## CoAgAl2 in P4/mmm, on the lattice of CoCuAl2
DFT (PBE) results
net magnetic moment μ: 0.12 μB per atom